crystal	symmetry	system	method	remark	result	expt.
VSCl	C2/m	two-dimensional (2D) nanosheet, 1 ML	DFT-LDA	-	magnetic moment per atom 0.04 μB/atom	-
Hf3TiS4Se4	Pm	two-dimensional (2D) nanosheet, 1 ML	HSE06+D3	-	average nearest-neighbor distance ⟨dNN⟩ 2.532 angstrom; z_max − z_min of the atomic positions 3.313 angstrom; length of lattice vector a 3.633 angstrom; b 12.55 angstrom	-
RbCrSe2	P-3m1	(11-20) surface, 7.6 Å film	GW (G0W0 from r²SCAN)	-	computed Eg 1.72 eV	-
CrRu2(10-10)	P6_3/mmc	14.2 Å thick film	r²SCAN	doubtful: the run may have ended in a false, metastable or unconverged electronic or spin state	DOS within ~0.2 eV of EF 0.870 states/eV per atom; spin polarization around the Fermi energy 9.82 %; largest single-site spin moment (m_max) 1.387 μB	-
Mn3Ge	P63/mmc	-	GGA-PBEsol	-	length of lattice vector a 5.084 angstrom; c 4.104 angstrom	a = 5.36, c = 4.32 Å (hexagonal DO19)
IrCu3	P4/nmm	(100) surface, 8.0 Å film	DFT-LDA	doubtful: it includes the strain energy of another functional's geometry	surface formation energy 2.65 J/m²	-
SiSbTe3	R-3	-	rVV10	doubtful: the gap is so narrow that the bands may be inverted	hole conductivity effective mass (directional harmonic mean) 0.233 m_0	-
Zr2TiMnS6	R3	neutral S vacancy (site 2 of 2), 30-atom cell	r²SCAN	-	DOS within ~0.4 eV of EF 0.450 states/eV per atom; spin polarization around the Fermi energy -19.47 %; total spin moment per cell 11.24 μB; largest single-site spin moment (m_max) 4.076 μB	-